Computed values

Within r2SCANh, monoclinic Ca<sub>5</sub>ZnO<sub>6</sub> [C2/m] is found to have an ε(0) of 40.6.
Within strained cells' stresses (r2SCAN), monoclinic CuBSeS [Cc] (temperature: 600, bands: hse06, carriers: holes, doping: 19) is found to have a longitudinal modulus C<sub>L</sub> as entered in AMSET of 190 GPa.
Within r²SCAN, the (010) surface of MnV2O5 [Cmcm] is found to have a VBM depth below vacuum of 5.68 eV.
CaAl2Si2-type BaMg2As2 [P-3m1] was studied in r²SCAN, where its crystallographic density D<sub>x</sub> equals 4.13 g/cm³, its formation energy ΔE<sub>cp</sub> relative to the most competing phases equals -123 meV atom⁻¹ and its cohesive energy (E<sub>coh</sub>) equals 3.39 eV atom⁻¹.